Calculated properties

compound & space group & functional & ΔEf [eV per atom] \\
\hline
InGa3P3Sb & R3m & PBEsol & -0.19 \\